Task: estimate the HSE result for the Pt-Ni-Cu compound PtNi$_2$Cu$_3$ (Cm) (remark: doubtful: it includes the strain energy of another functional's geometry).
Answer: formation energy from the elements 0.03 eV atom⁻¹

Q: What does HSE give for the La-Ag-Sn compound LaAg$_2$Sn (P6$_3$/mmc)?
A: The electronic density of states near the Fermi level (within about 0.2 eV) is 0.622 states/eV per atom.

Task: estimate the r²SCAN result for the (100) surface of Mo-Fe-Pt-Ni compound MoFePtNi (I$\bar{4}$m2) (slab thickness = 5.4 Å).
Answer: net spin moment 0.79 μB/atom

Task: estimate the SOGGA11 result for the $\mathrm{Au_{Ir}}$ defect in Sc-Ir-In compound ScIr$_2$In (P4/mmm) (1 in every 16 substituted).
Answer: electronic density of states near the Fermi level (within about 0.4 eV) 0.284 states/eV per atom

Q: What does HSE12s give for the Cr-Rh compound CrRh$_2$ (Cmcm)?
A: The electronic density of states near the Fermi level (within about 0.2 eV) is 0.737 states/eV per atom.

Task: estimate the HSE result for the Sr-Pt-Al compound SrPtAl$_6$ (P4/mmm).
Answer: electronic density of states near the Fermi level (within about 0.4 eV) 0.251 states/eV per atom

Q: What does LDA give for the neutral $\mathrm{Mn_{Ca}}$ defect (site 3 of 5) in Ca$_5$MnP$_4$ (calcium manganese phosphide) (Cm) (30 atoms/cell) (remark: not the ground state; doubtful: the moment doesn't fit the electron count, so bands are partly filled on this k-mesh)?
A: The net spin magnetisation per cell is 19.01 μB and the largest atomic spin magnetic moment is 4.310 μB.

Task: estimate the GGA-PBEsol result for the $\mathrm{Ta_{Zr}}$ defect (site 1 of 4) in HfZr$_4$MoN$_6$ (hafnium zirconium molybdenum nitride) (P3m1) (1 in every 16 substituted).
Answer: substitution energy E$_{sub}$ 1.09 eV

Task: estimate the SCAN+rVV10 result for Re substituting for Mg in NiAs-type MgTe (P63/mmc) (1 in 18).
Answer: net spin magnetisation per cell 0.999 μB and largest atomic spin magnetic moment 0.852 μB

Task: estimate the optB88-vdW result for the (111) surface of vacancy-ordered double perovskite Cs2TeCl6 (Fm-3m) (6.0 Å film).
Answer: valence band maximum below the vacuum level 6.27 eV

Q: What does GGA-PBEsol give for the (001) surface of Hf-Nb-Sn compound HfNbSn (I4/mmm) (slab thickness = 22.7 Å)?
A: The surface energy per unit area is 1.29 J m⁻².

Task: estimate the r2SCAN+SOC result for the $\mathrm{Ta_{Sc}}$ defect in Mg-Sc-Rh-In compound MgScRhIn$_3$ (Pmma) (1 in every 4 substituted).
Answer: electronic density of states near the Fermi level (within about 0.4 eV) 0.403 states/eV per atom

Task: estimate the MGGAC result for AlAsGa$_2$S$_3$ (Cm).
Answer: electron band mass 0.34 m_e

Task: estimate the r²SCAN result for Cd substituting for In in CoNi2InSb (P-6m2) (1 in 6) (remark: doubtful: it includes the strain energy of another functional's geometry).
Answer: substitution energy E$_{sub}$ 0.77 eV

Q: What does HISS give for Hf$_4$SSe$_9$Ta (P1)?
A: The electronic density of states near the Fermi level (within about 0.4 eV) is 0.197 states/eV per atom.

Q: What does r2SCAN+D3(BJ)-ATM give for Cl substituting for O in Ca4Bi2O (I4/mmm) (1 in 5)?
A: The computed widest band gap in the vicinity of the Fermi level is 1.302 eV and the computed gap between the highest occupied and lowest unoccupied levels is 0.000 eV.